DFT results

## gas-phase reaction Hf(CH3)2Cp2 → Hf(CH3)2Cp + Cp
r²SCAN-D4//PBE0-D3(BJ) results
remark: not checked against measurements
298 K enthalpy of reaction: 413.5 kJ mol⁻¹

## gas-phase oxidative addition of NH₃ to Ni(PF₃)₃ to form NiH(NH₂)(PF₃)₃
r²SCAN-D4//ωB97X-D3(BJ) results
remark: the same calculation in ωB97M-V missed its lab check on transition metals' reaction enthalpies; a species has a lower, rearranged form; a species is a high-lying triplet, not what would really form
H(products) − H(reactants) at 298 K: 168.4 kJ mol⁻¹

## gas-phase reaction Al(CH3O)(CH3)2 → Al(CH3)2 + CH3O
ωB97M(2)//PBE0-D3(BJ) results
remark: not checked against measurements
298 K enthalpy of reaction: 489.6 kJ mol⁻¹

## gas-phase protolysis Si(CH3)3(N(CH3)2) + HI → SiI(CH3)2(N(CH3)2) + CH4
ωB97M-V//ωB97X-D3(BJ) results
H(products) − H(reactants) at 298 K: -107.2 kJ mol⁻¹
Gibbs free energy of the products relative to the reactants at 100 °C and 1 bar: -102.7 kJ mol⁻¹
Gibbs free energy of the products relative to the reactants at 200 °C and 1 bar: -101.2 kJ mol⁻¹
Gibbs free energy of the products relative to the reactants at 300 °C and 1 bar: -99.4 kJ mol⁻¹
Gibbs free energy of the products relative to the reactants at 400 °C and 1 bar: -97.5 kJ mol⁻¹